Calculated properties

formula; space group; theory; ΔH_f [eV/atom]
Ba2Pd6PtP; C2/m; DFT-r2SCAN; -0.6
Ac2NiOsO8; P-1; r2SCAN+U; -2.2
Sc4BBr5; C2/m; DFT-r2SCAN; -1.6
K2TlNp2O7; P-1; r2SCAN+U; -2.6
V4RuRh3; Pmc21; DFT-r2SCAN; -0.4
PbZnNiO4; Imma; r2SCAN+U; -1.3
C6H4ClN3O5; P21/c; r2SCAN+rVV10; -0.2
C12H6N2S3; P-1; r2SCAN+rVV10; 0.1
CaPdAsO6; P312; DFT-r2SCAN; -1.4
MgMnPa2O8; C2; DFT-r2SCAN; -3.2
Ca2RuGa2; Immm; DFT-r2SCAN; -0.4
LaY2SnN; P4/mmm; DFT-r2SCAN; -1.1
Au2InGa; P21/m; DFT-r2SCAN; -0.2
C7H12N4O3S; P21; r2SCAN+rVV10; -0.4
LaMnZn11; C2/m; DFT-r2SCAN; -0.2
VRhSn; F-43m; DFT-r2SCAN; -0.3
CaCuGa6; P4/mmm; DFT-r2SCAN; -0.3
Li4MnPtO6; C2; r2SCAN+U; -1.9
Na4V2(PO4)3; Cc; r2SCAN+U; -2.5
Sr2ScAu4Ga3; P-4m2; DFT-r2SCAN; -0.7
Mn4Ni15Zn; P4/mmm; DFT-r2SCAN; -0.2
Li3CuNb4O12; P1; DFT-r2SCAN; -2.6
Ag5InF8; C2/m; DFT-r2SCAN; -1.6
RaPa2S6; P-31m; r2SCAN+rVV10; -1.9
RbPbNpO6; Imma; DFT-r2SCAN; -2.0
CaCu3Ga2Sb2O12; Pn-3; r2SCAN+U; -1.7
K2ScNp3O12; R-3m; DFT-r2SCAN; -2.9
MnCmGe2O7; Cmme; r2SCAN+U; -2.4
In4SnS4; Pa-3; r2SCAN+rVV10; -0.7
Fe2PoCl8; C2/m; r2SCAN+U+rVV10; -0.9
V12AuGa3; Pmmm; DFT-r2SCAN; -0.2
Sr2GeTe4; P21/m; r2SCAN+rVV10; -1.1